DFT results

crystal  case  method  remark  Arrhenius activation energy for desorption of the gaseous product at 250 °C [eV]  log10 of the desorption rate constant of the gaseous product in s⁻¹ at 250 °C
methylated amorphous SiO2 (a model of SiOCH), with 2.8 Si-CH3 and 1.4 OH per nm²  reaction O-H* + Mo(MeCp)(CO)2(NO) → O-Mo(CO)2(NO)* + MeCpH (Mo(MeCp)(CO)2(NO) = dicarbonyl(methylcyclopentadienyl)(nitrosyl)molybdenum), 1.45 nm² cell, gas at 10 Pa  transition-state theory on HSE06-D3(BJ)//r²SCAN+rVV10  not checked against measurements; one patch of a glass that a learned potential made; the slab may have a lower form  0.98  9.1